We ran RPBE//rev-vdW-DF2 on HCHO on Mo(110) with 1.7 preadsorbed C6H6 per nm² (1.75 nm² cell) (remark: the same calculation in rev-vdW-DF2 missed its lab check on clean surfaces; the clean surface's cell may differ in width) and found that its change in adsorbate binding energy from the clean surface (positive = weakened, negative = strengthened) is 0.15 eV.